1. Mg2PN3 (Cmc21): DFT (r2SCAN) Voigt–Reuss–Hill shear modulus 96.38 GPa, Young's modulus E in the Hill approximation 242.1 GPa, ν_VRH 0.256, longitudinal acoustic velocity (polycrystalline average) 9.676 km/s, S-wave velocity of the polycrystalline material 5.540 km/s
2. In2Al4As3Bi3 (P3m1): DFT (r2SCAN) Voigt–Reuss–Hill shear modulus 26.82 GPa, Young's modulus E in the Hill approximation 68.60 GPa, elastic tensor component C11 90.65 GPa, elastic tensor component C12 34.33 GPa, elastic tensor component C13 27.90 GPa, elastic tensor component C33 104.1 GPa
3. BaFeIrO₆ (P312), at 1.5 GPa: DFT (r2SCAN) (remark: doubtful) Voigt–Reuss–Hill shear modulus 41.04 GPa, Young's modulus E in the Hill approximation 109.5 GPa, elastic tensor component C11 221.4 GPa, elastic tensor component C12 123.5 GPa, elastic tensor component C13 65.68 GPa, elastic tensor component C33 117.8 GPa
4. Sr2Au2PAs (P-6m2): MACE-MPA-0 (machine-learned potential) Voigt–Reuss–Hill shear modulus 31.79 GPa, Young's modulus E in the Hill approximation 80.25 GPa, elastic tensor component C11 119.4 GPa, elastic tensor component C12 45.80 GPa, elastic tensor component C13 29.77 GPa, elastic tensor component C33 74.93 GPa
5. MnSn (C2/m): MACE-MPA-0 (machine-learned potential) Voigt–Reuss–Hill shear modulus 44.66 GPa, Young's modulus E in the Hill approximation 108.4 GPa, ν_VRH 0.214, longitudinal acoustic velocity (polycrystalline average) 3.985 km/s, S-wave velocity of the polycrystalline material 2.405 km/s, Debye temperature from elastic constants 298.4 K
6. AlS₂ (P1̄), on the lattice of GaS2: r2SCAN+D3(BJ) Voigt–Reuss–Hill shear modulus 16.37 GPa, Young's modulus E in the Hill approximation 40.20 GPa, ν_VRH 0.228
7. Sc6Sn2S (P-3m1): SevenNet-0 (machine-learned potential) Voigt–Reuss–Hill shear modulus 13.49 GPa, Young's modulus E in the Hill approximation 38.24 GPa, elastic tensor component C11 100.9 GPa, elastic tensor component C12 63.47 GPa, elastic tensor component C13 66.91 GPa, elastic tensor component C33 96.01 GPa
8. SrPd₂CdAl (I4̄m2), on the lattice of SrPd2GaAl: PET-OMat-S (machine-learned potential) Voigt–Reuss–Hill shear modulus 17.34 GPa, Young's modulus E in the Hill approximation 48.93 GPa, elastic tensor component C11 101.8 GPa, elastic tensor component C12 76.25 GPa, elastic tensor component C13 91.91 GPa, elastic tensor component C33 132.2 GPa
9. KCdInCl6 (P312), on the lattice of RbCdInCl6: DFT-PBEsol Voigt–Reuss–Hill shear modulus 5.76 GPa, Young's modulus E in the Hill approximation 14.97 GPa, elastic tensor component C11 30.96 GPa, elastic tensor component C12 14.88 GPa, elastic tensor component C13 6.63 GPa
10. scandium oxyorthosilicate (Sc₂SiO₅) (Pnma): rigid-ion Morse (force field) Voigt–Reuss–Hill shear modulus 65.95 GPa, Young's modulus E in the Hill approximation 172.8 GPa, ν_VRH 0.310, longitudinal acoustic velocity (polycrystalline average) 8.612 km/s, S-wave velocity of the polycrystalline material 4.520 km/s, Debye temperature from elastic constants 644.5 K
11. Mn₃Zn₁₁ (Immm): MACE-MPA-0 (machine-learned potential) Voigt–Reuss–Hill shear modulus 37.01 GPa, Young's modulus E in the Hill approximation 95.58 GPa, ν_VRH 0.291, longitudinal acoustic velocity (polycrystalline average) 4.231 km/s, S-wave velocity of the polycrystalline material 2.296 km/s, Debye temperature from elastic constants 309.7 K
12. barium sulfide (BaS) (P6₃/mmc): DFT (r2SCAN) Voigt–Reuss–Hill shear modulus 22.74 GPa, Young's modulus E in the Hill approximation 58.02 GPa, elastic tensor component C11 66.55 GPa, elastic tensor component C12 32.41 GPa, elastic tensor component C13 23.06 GPa
13. Mg₃Rh₄Ga (P4/mmm): MACE-MPA-0 (machine-learned potential) Voigt–Reuss–Hill shear modulus 66.33 GPa, Young's modulus E in the Hill approximation 168.5 GPa, elastic tensor component C11 200.6 GPa, elastic tensor component C12 87.96 GPa, elastic tensor component C13 84.72 GPa, elastic tensor component C33 183.6 GPa
14. Pb₄SbAsBr₂ (I4̄m2): SOGGA Voigt–Reuss–Hill shear modulus 12.71 GPa, Young's modulus E in the Hill approximation 34.29 GPa, elastic tensor component C11 93.45 GPa, elastic tensor component C12 23.88 GPa, elastic tensor component C13 13.95 GPa, elastic tensor component C33 59.40 GPa
15. Sc₂In₂AlN₅ (R3m), R3m order with 12% unlike pairs: MACE-MPA-0 (machine-learned potential) Voigt–Reuss–Hill shear modulus 107.4 GPa, Young's modulus E in the Hill approximation 272.1 GPa, ω_max(Γ) of the simulation cell 640.6 1/cm, energy difference ΔE with respect to the R3̄m arrangement having 0% dissimilar-atom pairs 3.553 meV per atom, ν_VRH 0.267, longitudinal acoustic velocity (polycrystalline average) 7.485 km/s
16. thallium gallium telluride (TlGaTe₂) (I4/mcm): PET-MAD-S 1.6 (machine-learned potential) Voigt–Reuss–Hill shear modulus 12.38 GPa, Young's modulus E in the Hill approximation 31.60 GPa, elastic tensor component C11 35.74 GPa, elastic tensor component C12 15.86 GPa, elastic tensor component C13 13.15 GPa, elastic tensor component C33 60.38 GPa
17. Sr₂MnTaO₆ (Fm3̄m): DFT-PBEsol (remark: doubtful: the cell is unstable against strain in DFT) Voigt–Reuss–Hill shear modulus 110.3 GPa, Young's modulus E in the Hill approximation 278.0 GPa, elastic tensor component C11 372.6 GPa, elastic tensor component C12 103.3 GPa, elastic tensor component C44 96.55 GPa, ν_VRH 0.260
18. NbMnRuGa (F4̄3m): MACE-MPA-0 (machine-learned potential) Voigt–Reuss–Hill shear modulus 106.0 GPa, Young's modulus E in the Hill approximation 272.9 GPa, elastic tensor component C11 315.9 GPa, elastic tensor component C12 163.5 GPa, elastic tensor component C44 132.2 GPa, ν_VRH 0.288
19. B₂Al₅P₇ (R3m): PET-OMAD-S (machine-learned potential) Voigt–Reuss–Hill shear modulus 49.56 GPa, Young's modulus E in the Hill approximation 126.6 GPa, elastic tensor component C11 156.1 GPa, elastic tensor component C12 58.98 GPa, elastic tensor component C13 54.52 GPa, elastic tensor component C33 211.5 GPa
20. CdZn₂HgTe₄ (I4̄): Stillinger-Weber (force field) Voigt–Reuss–Hill shear modulus 18.59 GPa, Young's modulus E in the Hill approximation 49.34 GPa, elastic tensor component C11 66.53 GPa, elastic tensor component C12 35.90 GPa, elastic tensor component C13 38.71 GPa, elastic tensor component C33 68.49 GPa
21. Ti2PdNiSi4 (Pm): PET-OMat-S (machine-learned potential) Voigt–Reuss–Hill shear modulus 54.93 GPa, Young's modulus E in the Hill approximation 147.0 GPa, ν_VRH 0.338, longitudinal acoustic velocity (polycrystalline average) 6.329 km/s, S-wave velocity of the polycrystalline material 3.133 km/s, Debye temperature from elastic constants 436.1 K
22. ordered Sn₀.₂Si₀.₈ (I4₁/amd): DFT (r2SCAN) Voigt–Reuss–Hill shear modulus 54.97 GPa, Young's modulus E in the Hill approximation 134.7 GPa, elastic tensor component C11 162.8 GPa, elastic tensor component C12 28.33 GPa, elastic tensor component C13 53.39 GPa
23. CuAgSbO₃ (Pc): SevenNet-0+D3(BJ) (machine-learned potential) Voigt–Reuss–Hill shear modulus 20.57 GPa, Young's modulus E in the Hill approximation 56.03 GPa, ν_VRH 0.362, longitudinal acoustic velocity (polycrystalline average) 3.602 km/s, S-wave velocity of the polycrystalline material 1.676 km/s, Debye temperature from elastic constants 239.6 K
24. Au₂Ag₄Sn₃ (P1̄): PET-OMAD-S (machine-learned potential) Voigt–Reuss–Hill shear modulus 16.74 GPa, Young's modulus E in the Hill approximation 47.04 GPa, ν_VRH 0.405, longitudinal acoustic velocity (polycrystalline average) 3.070 km/s, S-wave velocity of the polycrystalline material 1.228 km/s, Debye temperature from elastic constants 153.5 K